Task: estimate the GGA-PBE result for the (001) surface plane of CdSb$_4$ in P2$_1$/c (13.6 Å film).
Answer: electron affinity χ 4.62 eV

Task: estimate the GGA-PBEsol result for GeSiCSn in P3m1.
Answer: a 3.708 Å and unit-cell edge length c 6.182 Å

Task: estimate the GGA-PBEsol result for the (100) surface plane of CuMgS$_2$ in C2/m (10.0 Å film).
Answer: electron work function 5.26 eV

Q: What does PBEsol+D3(BJ) give for In$_3$GaTe$_2$Se$_2$ in P3m1?
A: The computed ε(lowest unoccupied) − ε(highest occupied) is 0.083 eV.

Task: estimate the GGA-PBEsol result for the (100) surface of SiO2 in I41/amd (7.0 Å film).
Answer: valence band maximum below the vacuum level 7.18 eV
In experiments on SiO2 (amorphous), the ionisation energy is 9.4 eV.

Task: estimate the PET-OMat-S+D3(BJ) (machine-learned potential) result for the (11-20) surface plane of InAlPAs in R3m (8.1 Å film).
Answer: surface energy γ 0.75 J m⁻²

Q: What does GGA-PBE give for neutral Ga on the Sc site in ScGaN$_2$ in R-3m (28-atom cell)?
A: The computed max. energy gap near E$_F$ is 1.777 eV and the computed ε(lowest unoccupied) − ε(highest occupied) is 1.777 eV.

Q: What does rSCAN give for a neutral Ta vacancy in Li2BaTa2O7 in I4/mmm (24-atom cell, from the pure elements) (remark: doubtful: it includes the strain energy of another functional's geometry)?
A: The energy of formation is 18.77 eV.

Q: What does SevenNet-l3i5 (machine-learned potential) give for neutral Nb on the Ti site in Hf$_2$TiNbN$_4$ in Pmmm (32-atom cell, from the pure elements)?
A: The energy of formation is 1.58 eV.

Q: What does HSE06@PBE give for the (100) surface plane of BeAgGaS$_3$ in P-1 (14.6 Å film)?
A: The electron affinity χ is 5.18 eV.

Q: What does HSE06@PBE give for the (11-20) surface plane of B$_2$NP in P3m1 (4.3 Å film)?
A: The valence band maximum below the vacuum level is 5.85 eV.

Q: What does PET-OMat-S (machine-learned potential) give for the (11-20) surface of Al2PAs in R3m (6.0 Å film)?
A: The surface energy γ is 0.82 J m⁻².